{"formula": "beta-AgGaO2", "case": "-1% biaxial strain parallel to (100)", "xc": "PBEsol", "optical transition energy (median) [eV]": 3.725, "E_strain [meV/atom]": 1.216, "direction-averaged in-plane stress σip (positive for tension) [GPa]": -1.222}
{"formula": "CaTiP2O8", "sg": "C2/m, No. 12", "case": "+2.4% biaxial strain parallel to (100)", "xc": "PBEsol", "optical transition energy (median) [eV]": 7.943, "E_strain [meV/atom]": 7.501, "direction-averaged in-plane stress σip (positive for tension) [GPa]": 4.269}
{"formula": "Rb2KNb3O9", "sg": "P3m1, No. 156", "case": "under 12 GPa pressure", "xc": "OFR2", "optical transition energy (median) [eV]": 5.540}
{"formula": "BiCl3", "sg": "Pmmn, No. 59", "xc": "rev-vdW-DF2", "optical transition energy (median) [eV]": 5.197}
{"formula": "Ba2ScBiSn2O9", "sg": "Cmmm", "xc": "PBEsol", "optical transition energy (median) [eV]": 6.311}
{"formula": "KHSe", "sg": "Cc, No. 9", "xc": "HSE06+BSE", "optical transition energy (median) [eV]": 5.827}
{"formula": "ScB3N4", "sg": "Amm2, No. 38", "case": "Ima2 ordering", "xc": "HSE06", "optical transition energy (median) [eV]": 8.650}
{"formula": "beta-AgBiSe2", "case": "under 3 GPa pressure", "xc": "MN12-L", "optical transition energy (median) [eV]": 2.669}
{"formula": "Ni2In-type CaH2", "sg": "P63/mmc", "case": "started as Cmcm", "xc": "r²SCAN", "optical transition energy (median) [eV]": 5.768, "structural energy difference relative to the P63/mmc form [meV/atom]": 0.00}
{"formula": "CuNbO3", "sg": "P21/c", "case": "-1% biaxial strain in the (001) plane", "xc": "r²SCAN", "optical transition energy (median) [eV]": 3.509, "E_strain [meV/atom]": 1.975, "direction-averaged in-plane stress σip (positive for tension) [GPa]": -2.674}
{"formula": "ordered Mg0.5Cd0.5Te", "sg": "Amm2, No. 38", "case": "under uniaxial strain of +3% in the [010] direction", "xc": "r²SCAN", "optical transition energy (median) [eV]": 5.052, "E_strain [meV/atom]": 2.100, "σ_uniaxial (tensile > 0) [GPa]": 0.678}
{"formula": "AuCl3", "sg": "P21/c, No. 14", "xc": "rMS-RPBEl", "optical transition energy (median) [eV]": 4.746}